{"compound": "WO2(C6H5O3)(OH)2⁻ (aq)", "system": "distorted octahedral, singlet, ligand bound by 1 carbonyl O and 1 phenolic O; ligand, in any protonation state: maltolate", "method": "ωB97M-V/SMD//B3LYP-D4 with no outer waters", "IAO charge on W [e]": 2.05, "intrinsic atomic orbital charge on the maltolate ligand [e]": -0.50, "mean q_IAO per oxo ligand [e]": -0.78, "mean partial charge per coordinated hydroxide in the intrinsic atomic orbital basis [e]": -0.49, "IAO charge on the most positive H [e]": 0.395}